Calculated properties

1. WFeBi2 (P3m1): r2SCAN+rVV10 volume 24.7 Å^3/atom
2. TiGa5O4 (C2/m): r2SCAN volume 14.5 Å^3/atom
3. VAlBO4 (Imma): r2SCAN volume 8.1 Å^3/atom
4. Al2Mn9Ti9 (P4_2/m): PBEsol volume 13.0 Å^3/atom
5. InTiSrSi2 (P2_1/m): r2SCAN volume 21.5 Å^3/atom
6. Sn5OsRu8ReTa3Lu2 (I-4m2): r2SCAN volume 16.4 Å^3/atom
7. Ni2Y2S5 (Immm): r2SCAN+rVV10 volume 17.6 Å^3/atom
8. Zr3AlN5 (C2/m): r2SCAN+rVV10 volume 12.7 Å^3/atom
9. Al2Sr3S6 (Pbam): r2SCAN volume 24.8 Å^3/atom
10. VAl2MnSe5 (P3m1): r2SCAN volume 23.2 Å^3/atom
11. TcZnSr3O6 (R-3c): r2SCAN volume 13.7 Å^3/atom
12. TiFe6Ni5O16 (P2/m): r2SCAN volume 10.2 Å^3/atom